{"compound": "bare monoclinic HfO2(-111)", "system": "surface Hf atom (bonded to 6 O and H, and to C of the adsorbate; 1.5 Å below the adsorbate-free surface's top heavy atom) beside intact adsorbed Hf(NEtMe)4, coverage 0.76 per nm²", "method": "HSE06 ΔSCF on r2SCAN+rVV10 geometries", "remark": "its lab check passed, but had no case like this; its calibration, in a metal, may not carry over; less sure for a transition metal in a compound", "EB(Hf 4f7/2) (adsorbate-free surface E_vac = 0, calibrated to one experimental line) [eV]": 21.56}